{"formula": "amorphous InGaZnO4 (cooled at 270 K/ps)", "case": "O atom (bonded to 2 In and 1 Ga; 3.34 Å from the defect) at interstitial H (charge -1; as a hydroxyl; nearest metals Zn at 2.4 Å, Ga at 2.4 Å, Ga at 2.5 Å, In at 2.7 Å and Zn at 2.7 Å)", "xc": "r²SCAN", "remark": "such values missed their lab check; a learned potential made the glass; the structure isn't a minimum in HSE06; it may ionize in a larger cell; metals trap two of the electrons, and in HSE06 such forms are almost never as stable as charge +1", "oxygen-17 quadrupolar coupling C_Q [MHz]": 5.64, "quadrupole asymmetry parameter η": 0.56}